DFT results

Compound & Case & Theory & Remark & Result \\
\hline
bare monoclinic HfO2(-111) & surface Hf atom (bonded to 7 O, and to O of the adsorbate; 1.5 Å below the adsorbate-free surface's top heavy atom) beside reacted H2O2 (split into HO2 (on Hf) and H (on O)), coverage 0.76 per nm² & r2SCAN ΔSCF on r2SCAN+rVV10 geometries & its lab check passed, but had no case like this; its calibration, in a metal, may not carry over; other products may be lower; less sure for a transition metal in a compound & binding energy E$_{b}$ of the hafnium 4f7/2 level with respect to the vacuum level of the surface without adsorbates (calibrated to one measured line) 21.74 eV \\
low-cristobalite SiO$_{2}$ (101) facet terminated by single silanols at 4.9/nm² & Hf atom (in C2H5Cl2HfO2; bonded to 2 O and 2 Cl, and to 2 O of the surface) of the adsorbed product of the step O-HfCl3* + glycol → O-HfCl2(OCH2CH2OH)* + HCl (earlier: HfCl4 binds at O-H and loses Cl as HCl), 0.61 nm⁻² coverage & PBEsol ΔSCF on r2SCAN+rVV10 geometries & its lab check passed, but had no case like this; its calibration, in a metal, may not carry over; the product may have lower forms; less sure for a transition metal in a compound & binding energy E$_{b}$ of the hafnium 4f7/2 level with respect to the vacuum level of the surface without adsorbates (calibrated to one measured line) 22.53 eV \\
clean monoclinic ZrO$_{2}$(-111) slab & Hf atom (in Cl3Hf; bonded to 3 Cl, and to 2 O of the surface) of the adsorbed product of the step HfCl4 → HfCl3* + Cl*, 0.75 nm⁻² coverage & HSE06 ΔSCF on r2SCAN+rVV10 geometries & its lab check passed, but had no case like this; its calibration, in a metal, may not carry over; the product may have lower forms; less sure for a transition metal in a compound & binding energy E$_{b}$ of the hafnium 4f7/2 level with respect to the vacuum level of the surface without adsorbates (calibrated to one measured line) 22.15 eV \\
bare Ir(111) surface & Hf atom (in HfI3; bonded to 3 I, and to 3 Ir of the surface) of reacted HfI4 (split into HfI3 (on Ir) and I (on Ir)), 0.98 nm⁻² coverage & RPBE ΔSCF on r2SCAN+rVV10 geometries & its lab check passed, but had no case like this; its calibration, in a metal, may not carry over; other products may be lower; less sure for a transition metal in a compound & Hf 4f7/2 binding energy (referenced to the Fermi level, calibrated to one measured line) 15.30 eV \\
2×1-reconstructed Si(100) slab with both atoms of every dimer singly Cl-terminated & Hf atom (in Br3Hf; bonded to 3 Br, and to Cl of the surface) of reacted HfBr4 (split into Br3ClHf (with Cl from the slab, with no bond to the surface) and Br (on Si)), 0.85 nm⁻² coverage & HSE06 ΔSCF on r2SCAN+rVV10 geometries & its lab check passed, but had no case like this; its calibration, in a metal, may not carry over; other products may be lower; less sure for a transition metal in a compound & binding energy E$_{b}$ of the hafnium 4f7/2 level with respect to the vacuum level of the surface without adsorbates (calibrated to one measured line) 22.92 eV \\
hydroxyl-terminated hexagonal La$_{2}$O$_{3}$(0001) with a surface OH density of 10.0 nm⁻² & Hf atom (in Cl3Hf; bonded to 3 Cl, and to 3 O of the surface) of the adsorbed product of the step O-H* + HfCl4 → O-HfCl3* + HCl, 0.83 nm⁻² coverage & r2SCAN ΔSCF on r2SCAN+rVV10 geometries & its lab check passed, but had no case like this; one of several forms of this termination; the surface is metastable, as it has a lower form; its calibration, in a metal, may not carry over; the product may have lower forms; a little less sure, as it converged slowly; less sure for a transition metal in a compound & binding energy E$_{b}$ of the hafnium 4f7/2 level with respect to the vacuum level of the surface without adsorbates (calibrated to one measured line) 20.24 eV \\
OH-terminated anatase TiO$_{2}$(001) (4.7 terminal OH nm⁻²) & Hf atom (in C8H25HfN4; bonded to 4 N, and to 2 O of the surface) of reacted Hf(NMe2)4 (turned into C8H25HfN4 (with H from the slab, on O and Ti)), 0.78 nm⁻² coverage & r2SCAN ΔSCF on r2SCAN+rVV10 geometries & its lab check passed, but had no case like this; the real surface's full reconstruction is left out; its calibration, in a metal, may not carry over; other products may be lower; less sure for a transition metal in a compound & binding energy E$_{b}$ of the hafnium 4f7/2 level with respect to the vacuum level of the surface without adsorbates (calibrated to one measured line) 21.40 eV \\
bare β-Si3N4(0001) & Hf atom (in Cl3Hf; bonded to 3 Cl, and to 3 N of the surface) of the adsorbed product of the step HfCl4 → HfCl3* + Cl*, coverage 0.67 per nm² & PBEsol ΔSCF on r2SCAN+rVV10 geometries & its lab check passed, but had no case like this; the surface is metastable, as it has a lower form; its calibration, in a metal, may not carry over; the product may have lower forms; less sure, as electrons probably drifted into a level that the hole pulls down; less sure for a transition metal in a compound & binding energy E$_{b}$ of the hafnium 4f7/2 level with respect to the vacuum level of the surface without adsorbates (calibrated to one measured line) 22.45 eV \\
Ru(0001)-(2×2) with 0.25 ML of O in hcp sites & Hf atom (bonded to 4 I, and to O and 2 Ru of the surface) of intact adsorbed HfI4, 0.99 nm⁻² coverage & PBEsol ΔSCF on r2SCAN+rVV10 geometries & its lab check passed, but had no case like this; partly dissociated, with a bond stretched by over 18%; its calibration, in a metal, may not carry over; a bond of the surface opens; less sure for a transition metal in a compound & Hf 4f7/2 binding energy (referenced to the Fermi level, calibrated to one measured line) 15.35 eV \\
hydroxylated bixbyite In2O3(111), with 3.4 bridging OH per nm² & Hf atom (in C6H18HfN3; bonded to 3 N, and to 2 O of the surface) of the adsorbed product of the step O-H* + Hf(NMe2)4 → O-Hf(NMe2)3* + HNMe2, coverage 0.56 per nm² & PBEsol ΔSCF on r2SCAN+rVV10 geometries & its lab check passed, but had no case like this; its calibration, in a metal, may not carry over; the product may have lower forms; less sure for a transition metal in a compound & binding energy E$_{b}$ of the hafnium 4f7/2 level with respect to the vacuum level of the surface without adsorbates (calibrated to one measured line) 19.36 eV \\
gaseous hafnium tetrabromide (HfBr4) & Hf atom (bonded to 4 Br), molecule in isolation & PBEsol ΔSCF on r2SCAN+rVV10 geometries & its lab check passed, but lacked some of these elements; its calibration, in a metal, may not carry over; less sure for a transition metal in a compound & E$_{B}$(Hf 4f7/2) (E$_{vac}$ = 0, calibrated to one experimental line) 23.50 eV \\
bare Mo(110) surface & Hf atom (bonded to 4 O, and to Mo of the surface) of intact adsorbed Hf(OMe)4, 0.89 nm⁻² coverage & PBEsol ΔSCF on r2SCAN+rVV10 geometries & its lab check passed, but had no case like this; its calibration, in a metal, may not carry over; less sure for a transition metal in a compound & Hf 4f7/2 binding energy (referenced to the Fermi level, calibrated to one measured line) 14.96 eV \\